Computed values

compound, case, functional, remark, percentage of sites favoring the +2 charge state energetically [%], percentage of sites favoring the 0 charge state energetically [%]
an O vacancy in amorphous In-Ga oxide (In:Ga = 1:5), "32 sampled sites that can trap electrons, Fermi level at the conduction band minimum", HSE06 hybrid DFT, a learned potential made the glass; not checked against measurements, 56, 44